Calculated properties

With HSE06, we obtain for HfTi3CN2 (space group Imm2) an electronic density of states near the Fermi level (within about 0.2 eV) of 0.455 states/eV per atom.
Calculations on ordered Sn0.5Ge0.5 (space group Pmna) ([010] axis strained uniaxially by +2%) with r2SCAN+D3(BJ) yield an electronic density of states near the Fermi level (within about 0.2 eV) of 0.075 states/eV per atom, a strain energy of 3.114 meV per atom and a uniaxial normal stress (compression negative) of 1.692 GPa.
With SevenNet-0 (machine-learned potential), we obtain for Mo3Rh (space group Pm-3n) a lowest optical-branch frequency at the BZ center (negative for an imaginary mode) of 93.29 cm⁻¹.
With r2SCAN, we obtain for CdSb2 (space group I4122) a modulus of rigidity (Hill average) of 16.32 GPa, a Hill Young's modulus EH of 42.22 GPa, an elastic stiffness constant C11 of 40.17 GPa, an elastic stiffness constant C12 of 30.27 GPa and an elastic stiffness constant C13 of 26.44 GPa.
With HSE06, we obtain for ZrAuZn4 (space group P6/mmm) a ΔHf of -0.28 eV per atom.
Calculations on CuSc2AsS2 (space group I-4m2) with N12 yield a ΔHf of -0.93 eV per atom.
Calculations on SnPbSi2O8 (space group Cmm2) with PBEsol yield a bulk modulus B of 208 GPa.
Calculations on TaMnIr2 (space group I-4m2) with LDA (remark: not the ground state) yield a total magnetic moment per atom of 0.58 μ_B/atom.